Computed values

AB-type thermal ALD of Ru on Ru(0001) (A = Ru(Et)(Cp)(CO)2, B = HCOOH), doses: 10 Pa for 2 s then 100 Pa for 10 s, with 5 s purges; a mean-field microkinetic model on rev-vdW-DF2 (worse than guessing on published processes) (remark: this model missed its lab check; the model has no sink for the precursor's carbon, so any that stays limits growth; no growth of Ru, with solid C favoured; that may be false, as this functional puts deposition too far uphill); net growth per cycle (GPC) of Ru at 100 °C: 0.00 atoms/nm²; net growth per cycle (GPC) of Ru at 200 °C: 0.00 atoms/nm²; net growth per cycle (GPC) of Ru at 300 °C: 0.00 atoms/nm²